| Crystal | Space group | Method | Clean-limit coherence length (r2SCAN) [nm] | r2SCAN London penetration depth λL in the clean limit [nm] | λ⟨ω²⟩ [meV²] | Allen-Dynes logarithmic average frequency ωln calculated with the r2SCAN functional [meV] |
|---|---|---|---|---|---|---|
| tetragonal BaPtIn3 | I4mm, #107 | r2SCAN | 1755 | 49 | 47.1 | 8.0 |